Relaxed structures from a DFT study of these cases:
- F on N's site with added H near the interface of Al2O3 on GaN(0001)
- F on N's site near the interface of Al2O3 on GaN(0001)

They can include metastable forms and reference structures, such as a clean host or a free molecule. Learned potentials proposed many of the starting structures, and made any amorphous part.

A periodic cell (Al52FGa75H4N74O79), relaxed in r2SCAN:
285
Lattice="11.4785 0 0 -0.4415 11.47 0 -0.3313 -0.3754 23.6772" pbc="T T T"
N 7.864 5.498 0.033
N 0.788 10.12 0.002
N 8.744 2.462 0.11
N 2.532 4.003 0.07
N 10.951 4.793 0.107
N 4.759 6.258 0.145
N 6.952 8.559 0.146
N 6.539 0.174 0.236
N 0.335 1.704 0.189
N 1.682 7.071 0.237
N 3.904 9.377 0.172
N 10.016 7.837 0.253
N 9.151 10.896 0.279
Ga 5.16 1.484 0.677
Ga 2.161 2.194 0.704
Ga 7.358 3.74 0.675
Ga 4.318 4.466 0.745
Ga 0.305 8.394 0.742
Ga 2.541 10.628 0.743
Ga 10.474 3.022 0.774
Ga 1.222 5.229 0.765
Ga 9.577 6.009 0.793
Ga 6.561 6.75 0.766
Ga 3.51 7.581 0.767
Ga 5.661 9.832 0.834
Ga 10.959 11.357 0.79
Ga 8.298 0.74 0.854
Ga 8.672 9.093 0.875
N 5.185 1.438 2.665
N 2.118 2.203 2.671
N 10.512 3 2.727
N 7.405 3.734 2.674
N 4.317 4.483 2.703
N 1.242 5.266 2.726
N 9.627 6.025 2.747
N 6.538 6.786 2.724
N 3.461 7.556 2.708
N 0.304 8.38 2.658
N 2.535 10.608 2.713
N 10.945 11.398 2.731
N 8.284 0.704 2.781
N 8.71 9.105 2.799
N 5.632 9.85 2.771
Ga 1.656 7.087 3.072
Ga 3.434 0.928 3.349
Ga 5.652 3.209 3.335
Ga 6.504 0.18 3.376
Ga 0.357 1.717 3.362
Ga 8.739 2.496 3.379
Ga 2.57 3.97 3.379
Ga 10.962 4.772 3.419
Ga 7.854 5.502 3.364
Ga 4.775 6.258 3.355
Ga 10.049 7.82 3.36
Ga 6.948 8.568 3.404
Ga 3.857 9.335 3.408
Ga 0.777 10.131 3.395
Ga 9.175 10.898 3.397
F 1.547 7.859 4.826
N 6.516 0.151 5.323
N 3.439 0.893 5.306
N 0.352 1.734 5.317
N 8.776 2.482 5.333
N 5.682 3.195 5.294
N 2.593 3.91 5.317
N 7.896 5.516 5.316
N 4.813 6.241 5.299
N 10.05 7.832 5.321
N 6.959 8.578 5.345
N 9.177 10.893 5.346
N 11.05 4.812 5.365
N 3.833 9.247 5.359
N 0.737 10.213 5.352
Ga 4.346 4.459 5.926
Ga 11.359 -0.003 6.007
Ga 8.283 0.691 5.964
Ga 5.195 1.426 5.952
Ga 2.124 2.173 5.982
Ga 10.552 3.024 5.988
Ga 7.434 3.737 5.955
Ga 1.438 5.37 6.043
Ga 9.665 6.027 5.974
Ga 6.556 6.779 5.953
Ga 3.36 7.356 6.011
Ga 8.71 9.111 5.973
Ga 5.598 9.829 5.966
Ga 2.55 10.588 5.979
Ga 0.179 8.526 6.052
N 8.298 0.666 7.916
N 5.184 1.44 7.899
N 2.109 2.181 7.946
N 10.528 2.952 7.949
N 7.428 3.735 7.905
N 4.328 4.495 7.876
N 9.625 6.019 7.924
N 6.554 6.803 7.899
N 0.358 8.314 7.943
N 8.773 9.087 7.923
N 5.638 9.871 7.913
N 2.54 10.615 7.931
N -0.074 -0.089 7.962
N 1.228 5.221 8.049
N 3.444 7.561 7.957
Ga 8.749 2.447 8.544
Ga 5.65 3.223 8.509
Ga 4.787 6.279 8.508
Ga 6.982 8.607 8.52
Ga 6.519 0.192 8.556
Ga 3.434 0.918 8.59
Ga 0.359 1.675 8.644
Ga 2.591 3.953 8.57
Ga 10.918 4.739 8.6
Ga 7.858 5.521 8.561
Ga 1.69 7.028 8.587
Ga 10.063 7.779 8.603
Ga 3.872 9.352 8.551
Ga 0.803 10.098 8.633
Ga 9.196 10.88 8.585
N 5.646 3.246 10.435
N 4.794 6.309 10.428
N 6.497 0.241 10.504
N 3.409 0.917 10.548
N 8.749 2.444 10.484
N 2.62 3.96 10.533
N 7.826 5.528 10.524
N 10.078 7.752 10.549
N 6.998 8.658 10.452
N 3.861 9.371 10.495
N 9.223 10.882 10.53
N 0.356 1.635 10.641
N 10.876 4.739 10.578
N 1.7 7.029 10.576
N 0.808 10.018 10.589
Ga 1.234 5.207 11.002
Ga 7.404 3.713 11.053
Ga 4.392 4.546 11.084
Ga 6.522 6.861 11.078
Ga 3.497 7.579 11.09
Ga 8.779 9.108 11.098
Ga 5.642 9.916 11.063
Ga 8.286 0.664 11.182
Ga 5.16 1.514 11.17
Ga 2.137 2.204 11.224
Ga 10.48 2.924 11.153
Ga 2.549 10.608 11.218
Ga 9.542 6.014 11.285
Ga 0.348 8.235 11.265
Ga -0.506 11.272 11.304
H 8.318 0.607 12.716
O 1.111 5.027 12.84
O 6.59 7.384 12.84
O 4.811 1.931 12.944
O 7.326 3.371 12.88
O 4.785 4.777 12.926
O 3.886 7.502 12.895
O 9.08 8.966 12.928
O 5.351 9.992 12.881
O 1.837 2.448 13.064
O 10.398 2.998 13.091
O 9.035 6.134 13.141
O -0.244 10.713 13.099
O 2.565 10.844 13.104
O 0.228 7.86 13.174
Al 5.609 3.308 13.744
Al 8.146 7.677 13.668
Al 0.509 3.592 13.793
Al 5.3 8.376 13.808
Al 8.732 2.903 13.889
Al 4.029 6.062 13.924
Al 0.842 6.379 13.935
Al 4.182 10.888 13.933
Al 10.574 9.209 14.073
Al 1.136 11.155 14.309
Al 2.831 2.414 14.551
O 8.647 1.333 14.755
O -0.292 5.241 14.826
O 2.427 6.201 14.768
Al 9.339 5.737 14.915
O 6.967 8.621 14.859
O 5.525 0.47 15.016
O 4.114 3.605 14.999
O 4.252 9.416 14.971
O 5.084 6.854 15.068
O 9.649 7.626 15.107
O 0.408 0.798 15.168
O 3.026 0.761 15.241
O 6.645 2.981 15.232
O 8.979 4.016 15.191
O 0.715 9.644 15.238
O 9.441 10.246 15.222
Al 10.138 0.503 15.368
O 1.345 3.163 15.375
Al 7.016 1.176 15.593
O 7.531 5.942 15.657
Al 7.958 9.642 15.948
Al 6.501 7.317 16.129
Al 7.462 4.223 16.293
Al 4.489 0.844 16.501
Al 2.416 6.493 16.515
Al 0.614 1.971 16.635
Al -0.162 5.054 16.627
O 7.248 11.097 16.561
Al 4.348 3.97 16.726
Al 4.066 9.158 16.66
O 10.319 1.427 16.85
O 0.748 6.473 16.924
O 2.578 8.221 16.851
Al 0.978 9.124 16.893
O 9.731 5.826 16.965
Al 9.622 7.612 17.019
O 7.97 8.273 17.089
O 6.139 1.444 17.209
O 3.81 2.378 17.281
O 5.324 8.056 17.35
O 5.923 4.531 17.372
O 3.236 5.222 17.421
O 10.772 8.902 17.437
O -0.038 3.545 17.513
O 3.971 10.754 17.456
O 8.5 3.82 17.776
Al 9.564 2.464 18.028
Al 7.143 0.377 18.08
O 1.498 1.399 18.115
O 1.557 9.87 18.476
Al 9.059 5.362 18.696
O 8.487 1.198 18.763
Al 3.305 2.33 18.971
O 9.696 7.228 19.008
Al 5.067 7.682 19.064
Al 10.26 9.305 19.116
Al 1.525 -0.009 19.206
Al 5.892 4.64 19.2
O 2.13 3.681 19.345
O 8.671 10.129 19.345
O 5.899 10.804 19.25
O -0.636 11.021 19.312
Al 0.307 3.467 19.386
Al 2.924 5.325 19.37
O 4.647 6.016 19.433
O 3.743 8.819 19.425
Al 4.085 10.662 19.353
O 10.561 2.196 19.511
O 10.703 4.959 19.459
O 1.675 6.649 19.465
O 3.394 0.614 19.592
Al 1.941 8.454 19.645
Al 9.855 0.504 19.677
O 4.808 3.273 19.669
O 7.534 5.212 19.703
Al -0.193 6.67 19.809
O 6.492 8.102 19.934
Al 7.104 9.695 19.862
O 0.113 8.51 20.073
O 1.577 -0.26 21.128
O 6.731 2.079 21.342
O 0.535 3.624 21.31
O 3.039 5.136 21.298
O 3.977 10.634 21.318
O 9.319 0.632 21.411
O 3.406 2.288 21.549
O 5.806 4.765 21.523
O 2.034 8.667 21.464
Al 5.241 2.936 21.555
O 8.957 3.857 21.574
Al 7.599 5.13 21.645
O 10.779 6.326 21.551
O 7.232 9.764 21.633
Al 3.164 0.464 21.676
O 8 6.921 21.712
O 4.82 7.647 21.736
O 10.012 9.269 21.719
Al 0.468 9.612 21.741
Al 8.346 2.133 21.898
Al 2.235 3.641 21.86
Al 10.602 4.524 21.898
Al 6.619 8.075 21.885
Al 4.481 5.895 21.959
Al 3.662 9.016 21.995
Al 9.607 7.53 22.108
Al 8.755 10.483 22.139
H -0.019 1.313 22.844
H 6.244 -0.234 22.892
H 1.356 6.705 22.893
N 5.264 2.863 23.646
N 3.092 0.512 23.652

A periodic cell (Al52FGa75H4N74O79), relaxed in r2SCAN:
285
Lattice="11.4785 0 0 -0.4415 11.47 0 -0.3313 -0.3754 23.6772" pbc="T T T"
N 7.866 5.501 0.038
N 8.744 2.462 0.112
N 2.536 4 0.06
N 10.947 4.792 0.103
N 6.951 8.559 0.147
N 6.538 0.173 0.235
N 0.334 1.706 0.189
N 4.755 6.262 0.155
N 1.68 7.071 0.236
N 3.902 9.373 0.175
N 10.018 7.84 0.256
N 9.15 10.897 0.279
Ga 5.161 1.486 0.675
Ga 2.162 2.194 0.698
Ga 7.359 3.742 0.678
Ga 4.319 4.467 0.745
Ga 0.308 8.398 0.739
Ga 2.542 10.631 0.735
Ga 10.473 3.024 0.777
Ga 1.222 5.221 0.752
Ga 9.581 6.012 0.801
Ga 6.561 6.751 0.771
Ga 3.502 7.579 0.78
Ga 5.66 9.832 0.833
Ga 10.958 11.358 0.787
Ga 8.296 0.74 0.855
Ga 8.671 9.093 0.877
N 5.186 1.439 2.663
N 2.119 2.201 2.666
N 10.512 3 2.73
N 7.407 3.736 2.675
N 4.321 4.485 2.703
N 1.243 5.251 2.699
N 6.536 6.787 2.728
N 3.445 7.554 2.733
N 0.312 8.392 2.653
N 2.538 10.615 2.704
N 10.943 11.397 2.731
N 8.281 0.703 2.782
N 9.634 6.03 2.757
N 8.705 9.106 2.799
N 5.626 9.849 2.77
Ga 1.641 7.075 3.07
Ga 3.435 0.929 3.346
Ga 5.654 3.209 3.335
Ga 6.502 0.179 3.376
Ga 0.358 1.715 3.358
Ga 8.738 2.496 3.379
Ga 2.57 3.971 3.359
Ga 10.971 4.773 3.423
Ga 7.856 5.505 3.367
Ga 4.776 6.257 3.375
Ga 10.046 7.829 3.382
Ga 6.943 8.569 3.407
Ga 3.851 9.34 3.404
Ga 0.783 10.131 3.372
Ga 9.171 10.895 3.397
F 0.872 7.181 4.819
N 6.509 0.145 5.324
N 3.43 0.886 5.306
N 0.358 1.706 5.315
N 8.775 2.478 5.333
N 5.679 3.186 5.293
N 2.595 3.923 5.306
N 7.895 5.505 5.316
N 4.834 6.236 5.311
N 9.952 7.854 5.345
N 6.925 8.582 5.346
N 3.801 9.238 5.347
N 0.756 10.127 5.327
N 9.173 10.892 5.346
N 11.058 4.798 5.377
Ga 4.357 4.464 5.925
Ga 11.369 -0.042 5.993
Ga 8.28 0.69 5.964
Ga 5.19 1.42 5.952
Ga 2.123 2.174 5.977
Ga 10.553 3.009 5.986
Ga 7.431 3.732 5.956
Ga 1.444 5.344 6.047
Ga 9.655 6.025 5.971
Ga 6.561 6.777 5.959
Ga 3.332 7.335 6.013
Ga 8.662 9.124 5.987
Ga 5.572 9.822 5.966
Ga 2.543 10.574 5.982
Ga 0.126 8.489 6.051
N -0.071 -0.1 7.949
N 8.297 0.667 7.916
N 5.18 1.438 7.899
N 2.108 2.186 7.94
N 10.53 2.948 7.947
N 7.427 3.732 7.906
N 4.33 4.496 7.875
N 9.624 6.015 7.924
N 6.561 6.803 7.905
N 0.348 8.303 7.941
N 8.761 9.092 7.936
N 5.632 9.873 7.913
N 2.535 10.612 7.93
N 1.234 5.238 8.028
N 3.463 7.566 7.976
Ga 8.749 2.446 8.543
Ga 5.648 3.22 8.509
Ga 4.793 6.281 8.512
Ga 6.974 8.607 8.529
Ga 6.517 0.192 8.556
Ga 3.43 0.916 8.587
Ga 0.36 1.667 8.636
Ga 2.595 3.958 8.566
Ga 10.92 4.741 8.591
Ga 7.859 5.518 8.564
Ga 1.704 7.042 8.588
Ga 10.053 7.777 8.606
Ga 3.873 9.351 8.558
Ga 0.799 10.087 8.631
Ga 9.195 10.88 8.586
N 5.644 3.244 10.436
N 4.797 6.306 10.434
N 6.496 0.242 10.505
N 3.406 0.917 10.544
N 8.749 2.445 10.483
N 2.616 3.963 10.526
N 7.826 5.526 10.527
N 6.994 8.658 10.459
N 3.86 9.375 10.501
N 9.224 10.883 10.531
N 0.355 1.631 10.633
N 10.88 4.738 10.57
N 1.7 7.029 10.577
N 10.075 7.75 10.551
N 0.806 10.015 10.586
Ga 1.234 5.209 11.004
Ga 10.482 2.923 11.148
Ga 7.403 3.711 11.054
Ga 4.391 4.545 11.084
Ga 6.523 6.859 11.084
Ga 3.5 7.58 11.089
Ga 8.776 9.109 11.1
Ga 5.64 9.918 11.069
Ga 8.285 0.665 11.182
Ga 5.156 1.512 11.17
Ga 2.134 2.204 11.217
Ga 2.546 10.608 11.219
Ga 9.544 6.012 11.285
Ga 0.346 8.233 11.265
Ga -0.506 11.27 11.304
H 8.317 0.608 12.715
O 1.11 5.027 12.84
O 6.592 7.381 12.846
O 4.803 1.931 12.945
O 7.324 3.367 12.879
O 4.782 4.775 12.927
O 3.889 7.505 12.895
O 9.08 8.967 12.929
O 5.352 9.996 12.886
O 1.836 2.448 13.056
O 10.398 2.999 13.087
O 9.038 6.133 13.14
O -0.243 10.712 13.099
O 2.563 10.842 13.103
O 0.228 7.858 13.173
Al 5.608 3.305 13.746
Al 8.149 7.675 13.67
Al 0.51 3.591 13.791
Al 5.301 8.379 13.81
Al 8.732 2.902 13.888
Al 4.032 6.065 13.922
Al 0.843 6.378 13.937
Al 4.179 10.891 13.936
Al 10.575 9.208 14.074
Al 1.136 11.151 14.311
Al 2.836 2.408 14.541
O 8.649 1.331 14.754
O -0.289 5.239 14.827
O 2.43 6.199 14.765
Al 9.342 5.736 14.915
O 6.968 8.622 14.861
O 5.527 0.472 15.017
O 4.116 3.598 14.999
O 4.253 9.418 14.973
O 5.084 6.854 15.07
O 9.649 7.625 15.107
O 0.411 0.794 15.172
O 3.031 0.757 15.237
O 6.647 2.98 15.231
O 8.979 4.016 15.188
O 0.714 9.637 15.236
O 9.443 10.246 15.224
Al 10.14 0.504 15.369
O 1.351 3.158 15.368
Al 7.018 1.176 15.593
O 7.533 5.943 15.657
Al 7.959 9.643 15.949
Al 6.503 7.318 16.13
Al 7.461 4.223 16.29
Al 4.491 0.846 16.502
Al 2.421 6.496 16.511
Al 0.619 1.976 16.634
Al -0.157 5.062 16.628
O 7.25 11.097 16.562
Al 4.344 3.968 16.726
Al 4.07 9.161 16.661
O 10.32 1.44 16.845
O 0.748 6.49 16.91
O 2.584 8.221 16.851
Al 0.978 9.114 16.891
O 9.733 5.827 16.966
Al 9.621 7.612 17.019
O 7.971 8.274 17.09
O 6.141 1.445 17.21
O 3.811 2.376 17.286
O 5.921 4.531 17.368
O 3.231 5.22 17.419
O 5.327 8.059 17.351
O 10.77 8.903 17.436
O -0.02 3.555 17.512
O 3.974 10.755 17.458
O 8.5 3.822 17.775
Al 9.557 2.463 18.029
Al 7.142 0.375 18.08
O 1.497 1.399 18.115
O 1.557 9.867 18.474
Al 9.059 5.362 18.697
O 8.488 1.196 18.763
Al 3.313 2.33 18.978
O 9.695 7.227 19.008
Al 5.068 7.682 19.063
Al 10.26 9.306 19.116
Al 1.526 -0.01 19.202
Al 5.894 4.642 19.194
O 8.671 10.129 19.346
O 5.9 10.802 19.252
O -0.636 11.021 19.311
Al 0.309 3.467 19.383
O 2.136 3.679 19.353
Al 2.925 5.327 19.37
O 4.648 6.015 19.427
O 3.744 8.818 19.424
Al 4.087 10.66 19.354
O 10.56 2.199 19.506
O 10.703 4.959 19.459
O 1.673 6.649 19.461
O 3.397 0.612 19.592
Al 1.941 8.454 19.644
Al 9.856 0.504 19.678
O 4.815 3.275 19.67
O 7.533 5.213 19.703
Al -0.195 6.671 19.812
O 6.492 8.102 19.936
Al 7.105 9.694 19.863
O 0.112 8.511 20.073
O 1.579 -0.26 21.124
O 6.731 2.077 21.344
O 0.534 3.623 21.308
O 3.041 5.141 21.298
O 3.978 10.63 21.319
O 9.32 0.633 21.412
O 3.41 2.288 21.541
O 5.805 4.768 21.531
O 2.034 8.665 21.463
Al 5.245 2.938 21.556
O 8.954 3.857 21.573
Al 7.598 5.132 21.648
O 10.778 6.326 21.551
O 7.232 9.764 21.634
Al 3.166 0.463 21.671
O 8.001 6.921 21.714
O 4.82 7.645 21.738
O 10.012 9.269 21.72
Al 0.468 9.613 21.737
Al 2.237 3.641 21.85
Al 8.346 2.133 21.9
Al 10.599 4.522 21.894
Al 6.619 8.075 21.886
Al 4.479 5.896 21.969
Al 3.661 9.012 21.998
Al 9.607 7.53 22.111
Al 8.755 10.483 22.139
H -0.023 1.316 22.845
H 6.244 -0.235 22.892
H 1.362 6.711 22.892
N 3.095 0.514 23.646
N 5.266 2.865 23.647
N 0.458 9.749 23.674

A periodic cell (Al52FGa75H4N74O79, charge +2), relaxed in HSE06:
285
Lattice="11.4785 0 0 -0.4415 11.47 0 -0.3313 -0.3754 23.6772" pbc="T T T"
N 7.858 5.498 0.045
N 0.792 10.096 0.036
N 8.736 2.459 0.111
N 2.529 4.001 0.06
N 10.945 4.786 0.104
N 6.537 0.176 0.229
N 0.335 1.692 0.189
N 4.752 6.264 0.164
N 6.96 8.556 0.153
N 3.905 9.372 0.175
N 1.681 7.066 0.283
N 10.035 7.835 0.292
N 9.152 10.893 0.277
Ga 5.158 1.486 0.657
Ga 2.159 2.193 0.678
Ga 10.469 3.01 0.748
Ga 7.351 3.738 0.658
Ga 4.311 4.466 0.727
Ga 1.215 5.215 0.744
Ga 2.545 10.633 0.72
Ga 8.297 0.734 0.836
Ga 9.572 6.002 0.78
Ga 6.56 6.751 0.755
Ga 3.509 7.585 0.77
Ga 0.318 8.381 0.793
Ga 5.671 9.836 0.806
Ga 10.959 11.346 0.781
Ga 8.677 9.093 0.869
N 5.184 1.444 2.659
N 2.111 2.205 2.665
N 10.502 2.977 2.713
N 7.395 3.731 2.671
N 4.304 4.493 2.707
N 1.224 5.253 2.735
N 9.614 6.018 2.746
N 6.53 6.789 2.728
N 2.539 10.624 2.701
N 10.953 11.377 2.735
N 8.289 0.694 2.77
N 3.45 7.569 2.752
N 0.346 8.339 2.771
N 8.723 9.095 2.803
N 5.647 9.859 2.754
Ga 1.676 7.046 3.083
Ga 6.509 0.193 3.35
Ga 3.435 0.941 3.324
Ga 0.352 1.703 3.34
Ga 5.642 3.214 3.317
Ga 2.559 3.966 3.335
Ga 7.839 5.496 3.342
Ga 4.776 6.262 3.331
Ga 3.874 9.378 3.345
Ga 8.722 2.486 3.352
Ga 10.926 4.747 3.362
Ga 10.04 7.801 3.366
Ga 6.953 8.572 3.385
Ga 0.798 10.132 3.38
Ga 9.176 10.89 3.384
N 6.519 0.19 5.304
N 3.428 0.929 5.292
N 0.35 1.705 5.308
N 8.734 2.47 5.314
N 5.639 3.229 5.285
N 2.546 3.983 5.307
N 10.938 4.755 5.327
N 7.858 5.513 5.302
N 4.76 6.281 5.297
F 1.671 7.041 5.341
N 10.057 7.801 5.329
N 6.954 8.585 5.336
N 3.861 9.365 5.307
N 0.789 10.114 5.335
N 9.186 10.881 5.339
Ga 5.19 1.452 5.946
Ga 7.403 3.734 5.949
Ga 4.325 4.489 5.937
Ga 6.563 6.786 5.95
Ga 11.375 -0.049 5.994
Ga 8.286 0.685 5.959
Ga 2.114 2.168 5.976
Ga 10.482 2.941 5.978
Ga 9.602 6.019 5.98
Ga 3.666 7.635 6.022
Ga 8.711 9.106 5.972
Ga 5.656 9.898 5.956
Ga 2.548 10.64 5.988
Ga 1.166 5.014 6.077
Ga 0.16 8.5 6.075
N -0.071 -0.096 7.942
N 8.295 0.667 7.906
N 5.175 1.449 7.888
N 2.096 2.202 7.929
N 10.521 2.954 7.931
N 7.415 3.739 7.893
N 4.313 4.51 7.869
N 9.607 6.02 7.917
N 6.539 6.812 7.886
N 3.425 7.571 7.891
N 0.345 8.313 7.942
N 8.767 9.087 7.915
N 5.629 9.879 7.895
N 2.531 10.628 7.922
N 1.217 5.256 7.957
Ga 8.735 2.45 8.545
Ga 5.641 3.228 8.509
Ga 4.782 6.282 8.513
Ga 6.976 8.617 8.524
Ga 6.514 0.205 8.559
Ga 3.428 0.935 8.594
Ga 0.348 1.671 8.643
Ga 2.591 3.963 8.573
Ga 10.881 4.741 8.611
Ga 7.838 5.522 8.569
Ga 1.677 7.054 8.583
Ga 10.044 7.78 8.614
Ga 3.867 9.383 8.562
Ga 0.796 10.104 8.644
Ga 9.193 10.88 8.586
N 5.633 3.257 10.425
N 4.784 6.32 10.416
N 6.991 8.669 10.445
N 6.489 0.249 10.496
N 3.398 0.926 10.536
N 8.744 2.458 10.471
N 2.602 3.979 10.51
N 7.815 5.535 10.52
N 1.699 7.03 10.541
N 10.071 7.753 10.544
N 3.853 9.376 10.481
N 9.222 10.886 10.523
N 0.346 1.637 10.625
N 10.877 4.745 10.559
N 0.804 10.017 10.584
Ga 1.225 5.218 11.02
Ga 7.394 3.718 11.057
Ga 4.384 4.553 11.088
Ga 6.517 6.874 11.084
Ga 3.494 7.589 11.095
Ga 8.773 9.114 11.107
Ga 5.636 9.927 11.072
Ga 8.282 0.675 11.173
Ga 5.151 1.522 11.169
Ga 2.124 2.211 11.217
Ga 10.474 2.926 11.161
Ga 2.541 10.616 11.224
Ga 9.532 6.022 11.293
Ga 0.339 8.236 11.269
Ga -0.51 11.272 11.314
H 8.322 0.627 12.71
O 1.098 5.041 12.839
O 6.598 7.404 12.835
O 4.793 1.943 12.93
O 7.317 3.366 12.869
O 4.778 4.78 12.919
O 3.896 7.512 12.883
O 9.089 8.965 12.925
O 5.328 10.006 12.876
O 1.836 2.466 13.042
O 10.394 3.013 13.081
O 9.039 6.139 13.136
O -0.238 10.715 13.099
O 2.557 10.834 13.094
O 0.236 7.85 13.156
Al 8.154 7.682 13.679
Al 5.603 3.301 13.75
Al 0.508 3.601 13.799
Al 5.307 8.398 13.815
Al 8.718 2.908 13.897
Al 4.048 6.079 13.917
Al 4.162 10.906 13.949
Al 0.848 6.386 13.954
Al 10.578 9.211 14.085
Al 1.136 11.131 14.329
Al 2.84 2.395 14.527
O 8.662 1.332 14.747
O -0.28 5.234 14.83
O 2.449 6.197 14.752
Al 9.345 5.742 14.921
O 6.976 8.633 14.853
O 5.541 0.483 15.005
O 4.125 3.582 14.995
O 4.262 9.432 14.975
O 5.095 6.876 15.058
O 9.642 7.629 15.102
O 3.057 0.736 15.207
O 0.433 0.774 15.207
O 6.668 2.982 15.217
O 8.973 4.031 15.182
O 0.706 9.603 15.231
O 9.451 10.259 15.221
Al 10.155 0.516 15.382
O 1.361 3.142 15.352
Al 7.032 1.176 15.587
O 7.538 5.958 15.667
Al 7.971 9.651 15.94
Al 6.51 7.336 16.129
Al 7.461 4.234 16.285
Al 4.511 0.846 16.495
Al 2.446 6.506 16.496
Al 0.632 2.003 16.647
Al -0.133 5.105 16.634
O 7.262 11.102 16.553
Al 4.336 3.958 16.723
Al 4.084 9.171 16.663
O 10.331 1.505 16.828
O 0.753 6.574 16.833
O 2.615 8.222 16.847
Al 0.969 9.037 16.881
O 9.748 5.832 16.969
Al 9.609 7.613 17.025
O 7.969 8.288 17.085
O 6.153 1.445 17.199
O 3.81 2.364 17.278
O 5.912 4.525 17.358
O 3.214 5.212 17.414
O 5.333 8.063 17.355
O 10.755 8.9 17.439
O 0.058 3.611 17.52
O 3.985 10.762 17.464
O 8.5 3.834 17.774
Al 9.522 2.457 18.034
Al 7.137 0.362 18.07
O 1.512 1.422 18.144
O 1.542 9.84 18.465
Al 9.059 5.363 18.704
O 8.487 1.174 18.756
Al 3.277 2.315 18.959
O 9.69 7.209 19.011
Al 5.067 7.684 19.065
Al 10.277 9.325 19.109
Al 1.534 -0.027 19.195
Al 5.883 4.639 19.18
O 5.907 10.793 19.251
O -0.631 11.037 19.301
Al 0.308 3.469 19.378
O 2.139 3.68 19.393
Al 2.92 5.329 19.371
O 4.641 6.017 19.425
O 1.652 6.646 19.445
O 3.741 8.816 19.445
O 8.69 10.124 19.393
Al 4.091 10.656 19.356
O 10.545 2.212 19.489
O 10.689 4.953 19.498
O 3.387 0.599 19.602
Al 1.932 8.449 19.646
Al 9.86 0.51 19.683
O 4.802 3.276 19.667
O 7.522 5.205 19.706
Al -0.21 6.673 19.827
O 6.488 8.102 19.949
Al 7.111 9.691 19.871
O 0.1 8.512 20.088
O 1.578 -0.286 21.134
O 0.526 3.608 21.316
O 3.033 5.153 21.307
O 3.977 10.628 21.326
O 9.322 0.639 21.417
O 6.723 2.085 21.355
Al 5.233 2.942 21.531
O 5.799 4.768 21.543
O 2.028 8.643 21.474
O 3.411 2.282 21.555
O 8.945 3.858 21.586
Al 7.591 5.129 21.632
O 10.786 6.331 21.575
O 7.235 9.758 21.644
Al 3.162 0.456 21.656
O 8.012 6.917 21.734
Al 0.469 9.593 21.748
Al 2.235 3.64 21.822
O 4.827 7.642 21.755
O 10.027 9.264 21.762
Al 8.338 2.135 21.894
Al 10.595 4.522 21.871
Al 6.626 8.07 21.881
Al 4.478 5.896 21.965
Al 3.659 9.006 21.981
Al 9.617 7.53 22.134
Al 8.761 10.48 22.127
H -0.021 1.297 22.847
H 6.242 -0.228 22.886
H 1.343 6.723 22.939
N 3.091 0.513 23.648
N 5.258 2.865 23.658
